HSE06 predicts that the point defect V_W (q = 0) in ordered TaW0.5Mo0.5 (space group F-43m, No. 216) (32-atom supercell, elemental reference states) (remark: doubtful: it includes the strain energy of another functional's geometry) has a formation enthalpy of 4.59 eV.

SevenNet-l3i5 (machine-learned potential) predicts that Ca2Rh2Fe2As3P (space group C2, No. 5) has a transverse sound velocity v_t of the polycrystalline aggregate of 2.361 km/s and a Debye characteristic temperature from elastic data of 307.7 K.

r²SCAN predicts that Mg7PdC4 (space group Amm2) (middle pair) has a d_min(Pd–Pd) of 3.724 Å.

r²SCAN+D3(BJ) predicts that the point defect F_i (q = 0) in orthorhombic KNbO3 (30-atom supercell, elemental reference states) has a formation enthalpy of 0.53 eV.